Simulation summary

crystal & system & theory & remark & incorporation energy E_inc (free-gas reference, negative means bound) [eV] & ZPE term in the dissolution energy [eV] \\
\hline
amorphous phase of Al2SiO5 & one triplet O2 molecule, min.-energy site, 1 cell, d(center–nearest atom) = 2.53 Å in pristine glass, min. contact d(O···O) = 2.70 Å & r2SCAN+rVV10 & not checked against measurements; a learned potential made the glass; the search can miss sites where the gas takes an electron or reacts & -0.11 & 0.04 \\